In₃GaTe₄ (I422) by PET-MAD-S 1.6 (machine-learned potential) -> formation energy from the elements -0.3 eV/atom